The (C_N–Hᵢ) defect complex in hexagonal BN (at the measured lattice, charge -1, spin 1/2, about C3v symmetry, nucleus: N with 3 B at 1.43 to 1.48 Å, 2.3 Å from the atom with the most spin, mean of 3 alike) was studied in HSE06 (remark: this charge is never the stable one), where its ¹⁴N principal hyperfine coupling constant (smallest in magnitude) equals 2.70 MHz, its principal component of A(¹⁴N) with the second-largest magnitude equals 2.78 MHz, its largest-magnitude principal value of the ¹⁴N hyperfine tensor equals 5.44 MHz and its core polarisation term of the ¹⁴N isotropic HFCC equals -0.23 MHz. The (B_Al–C_N) defect complex in wurtzite AlN (P6₃mc) (charge 0, spin 1/2, about C1 symmetry, nucleus: N with 1 B at 1.66 Å and 3 Al at 1.91 to 1.92 Å, 2.66 Å from the atom with the most spin) was studied in HSE06, where its ¹⁴N principal hyperfine coupling constant (smallest in magnitude) equals 5.65 MHz, its principal component of A(¹⁴N) with the second-largest magnitude equals 5.73 MHz, its largest-magnitude principal value of the ¹⁴N hyperfine tensor equals 11.9 MHz and its core polarisation term of the ¹⁴N isotropic HFCC equals -1.85 MHz. The (Li_Ga–O_N) defect complex in wurtzite GaN (P6₃mc) (charge +1, spin 1, about C1 symmetry, nucleus: N with 3 Ga at 1.90 to 1.92 Å and 1 Li at 1.94 Å, 3.35 Å from the atom with the most spin) was studied in HSE06, where its ¹⁴N principal hyperfine coupling constant (smallest in magnitude) equals 1.40 MHz, its principal component of A(¹⁴N) with the second-largest magnitude equals 2.07 MHz, its largest-magnitude principal value of the ¹⁴N hyperfine tensor equals 7.80 MHz and its core polarisation term of the ¹⁴N isotropic HFCC equals -2.27 MHz.